DFT results

With HSE06 hybrid DFT, we obtain for La on Zr's site next to a vacancy of O in monoclinic ZrO2 (P21/c) (charge +2, spin 1/2, on the O site with 3 Zr at a mean 2.09 Å, about C1 symmetry, nucleus: Zr with 6 O at 1.98 to 2.15 Å, 2.15 Å from the atom with the most spin) (remark: the isotropic part lacks core polarization) an axial ⁹¹Zr hyperfine coupling b (A∥ = a + 2b) of 0.34 MHz. With r²SCAN on HSE06 geometries, we obtain for W on Hf's site next to a vacancy of Zr in HfZrO4 (Pc) (polar orthorhombic phase, Hf and Zr in alternate (001) planes, charge -3, spin 1/2, about C1 symmetry, nucleus: Zr with 7 O at 2.03 to 2.26 Å, 3.75 Å from the atom with the most spin) (remark: hardly checked against measurements for such a metal; the isotropic part lacks core polarization; in a test radical the isotropic part was over 25% off the all-electron value) an axial ⁹¹Zr hyperfine coupling b (A∥ = a + 2b) of -0.86 MHz. With DD-PBE0 on HSE06 geometries, we obtain for Zr on Hf's site next to interstitial N in monoclinic HfO2 (P21/c) (charge 0, spin 1/2, about C1 symmetry, nucleus: Zr with 7 O at 2.05 to 2.32 Å and 1 N at 2.73 Å, part of the defect, 2.73 Å from the atom with the most spin) (remark: this charge is never the stable one; the isotropic part lacks core polarization) an axial ⁹¹Zr hyperfine coupling b (A∥ = a + 2b) of -0.70 MHz. Calculations on Al on Si's site in ZrSiO4 (I41/amd) (charge 0, spin 1/2, about Cs symmetry, nucleus: Zr with 8 O at 2.07 to 2.30 Å, 2.22 Å from the atom with the most spin) with PBEsol on HSE06 geometries (remark: a lower, rearranged state exists; the isotropic part lacks core polarization) yield an axial ⁹¹Zr hyperfine coupling b (A∥ = a + 2b) of 0.33 MHz.